Calculated properties

SCAN+rVV10 gives monoclinic Zn2PbSeS3 (space group Cm, No. 8) a hole mass (harmonic mean over directions) of 0.233 m_e.
r²SCAN gives tetragonal Rb2MnSnS4 (space group I-42m, No. 121) (remark: doubtful) a hole mass (harmonic mean over directions) of 1.742 m_e.
r²SCAN gives cubic LaNiSb (space group F-43m, No. 216) a hole mass (harmonic mean over directions) of 0.245 m_e, a shear modulus (Hill average) of 37.07 GPa, a Young's modulus (Hill average) of 96.94 GPa, an elastic constant C11 of 188.2 GPa and an elastic constant C12 of 31.72 GPa.
r²SCAN gives Cs2AuI (space group Cmcm) a hole mass (harmonic mean over directions) of 0.735 m_e.
r²SCAN predicts that trigonal CsKPdC2 (space group P3m1, No. 156) (remark: doubtful) has a hole mass (harmonic mean over directions) of 0.644 m_e.
r²SCAN+D3(BJ)-ATM predicts that orthorhombic BaScAgTeSe2 (space group Cmc21, No. 36) has a hole mass (harmonic mean over directions) of 0.503 m_e and an energy of mixing from BaScAgSe3 and BaScAgTe3 in the Cmcm structure of 5.037 meV/atom.
PBEsol+D3(BJ) gives monoclinic In3GaSe3S (space group Cm, No. 8) a hole mass (harmonic mean over directions) of 0.185 m_e.
PBEsol+D3(BJ) predicts that monoclinic Cd2HgAsI3 (space group Pm, No. 6) has a hole mass (harmonic mean over directions) of 1.332 m_e.
r²SCAN predicts that tetragonal AgAlGeSe4 (space group I-4, No. 82) has a hole mass (harmonic mean over directions) of 1.158 m_e.
SOGGA gives tetragonal CsCaH2F (space group P4/mmm, No. 123) a hole mass (harmonic mean over directions) of 0.646 m_e, a shear modulus (Hill average) of 23.82 GPa, a Young's modulus (Hill average) of 57.47 GPa, an elastic constant C11 of 56.96 GPa and an elastic constant C12 of 10.01 GPa.
MS-PBEl predicts that Ag2CuPSe4 (space group I-4) has a hole mass (harmonic mean over directions) of 0.213 m_e.
GGA-PBEsol predicts that tetragonal HfSnS4 (space group I-4, No. 82) has a hole mass (harmonic mean over directions) of 1.011 m_e, a shear modulus (Hill average) of 6.45 GPa, a Young's modulus (Hill average) of 16.16 GPa, an elastic constant C11 of 17.01 GPa and an elastic constant C12 of 2.55 GPa.
r²SCAN gives trigonal RbScHgBr6 (space group P312, No. 149) (remark: doubtful) a hole mass (harmonic mean over directions) of 3.345 m_e.
r²SCAN predicts that NaAsTi2O6 (space group C2/m) has a hole mass (harmonic mean over directions) of 1.382 m_e.
r²SCAN+D3(BJ) predicts that orthorhombic Sc3VO4Cl4 (space group Fmm2, No. 42) (remark: doubtful) has a hole mass (harmonic mean over directions) of 8.760 m_e.
r²SCAN+rVV10 gives rhombohedral Cd3MgS3Te (space group R3m, No. 160) a hole mass (harmonic mean over directions) of 0.401 m_e.
HSE06+D3(BJ) predicts that rhombohedral MgVI4 (space group R-3m, No. 166) has a hole mass (harmonic mean over directions) of 1.944 m_e and a largest spin moment on one atom of 2.820 μB.
rMS-RPBEl predicts that orthorhombic FrRbKNaOBr2 (space group Imm2, No. 44) (remark: doubtful) has a hole mass (harmonic mean over directions) of 3.160 m_e.
optB86b-vdW predicts that triclinic Ag2AlGaS2Te2 (space group P1, No. 1) has a hole mass (harmonic mean over directions) of 0.265 m_e.
GGA-PBEsol gives YSc2In2N5 (space group C2/m) a hole mass (harmonic mean over directions) of 0.646 m_e, a shear modulus (Hill average) of 109.1 GPa, a Young's modulus (Hill average) of 273.7 GPa, a Poisson's ratio (Hill average) of 0.254 and a longitudinal speed of sound in a polycrystal of 7.177 km/s.
GGA-PBEsol predicts that Cs5F4Cl (space group C2/m) (remark: doubtful) has a hole mass (harmonic mean over directions) of 4.900 m_e.
GGA-PBEsol predicts that trigonal LiLaYC3O9F (space group P3m1, No. 156) (remark: doubtful) has a hole mass (harmonic mean over directions) of 1.791 m_e.
r²SCAN gives cubic LiYPtPb (space group F-43m, No. 216) a hole mass (harmonic mean over directions) of 0.186 m_e.
r²SCAN predicts that tetragonal BaPbF4 (space group P4/mmm, No. 123) has a hole mass (harmonic mean over directions) of 2.592 m_e.
BLYP predicts that cubic Li6PO5I (space group F-43m, No. 216) has a hole mass (harmonic mean over directions) of 3.474 m_e.
DFT-LDA predicts that orthorhombic K2PtO2 (space group Cmc21, No. 36) (remark: doubtful) has a hole mass (harmonic mean over directions) of 2.198 m_e.
DFT-LDA predicts that orthorhombic BaCdF4 (space group Cmcm, No. 63) (remark: doubtful) has a hole mass (harmonic mean over directions) of 2.277 m_e.
GGA-PBEsol gives trigonal Cd2MgSeTe2 (space group P3m1, No. 156) a hole mass (harmonic mean over directions) of 0.199 m_e, a shear modulus (Hill average) of 13.67 GPa, a Young's modulus (Hill average) of 37.01 GPa, an elastic constant C11 of 64.30 GPa and an elastic constant C12 of 32.87 GPa.
MVS predicts that orthorhombic Ca2PtO4 (space group Imma, No. 74) has a hole mass (harmonic mean over directions) of 1.607 m_e.
TASK gives monoclinic Ga2SeTe2 (space group Cc, No. 9) a hole mass (harmonic mean over directions) of 0.540 m_e.
r²SCAN+SOC predicts that tetragonal Cd4ZnSeTe4 (space group I-4m2, No. 119) has a hole mass (harmonic mean over directions) of 0.174 m_e.
GGA-PBEsol predicts that FrTlIBr (space group P2/m) (remark: doubtful) has a hole mass (harmonic mean over directions) of 0.922 m_e.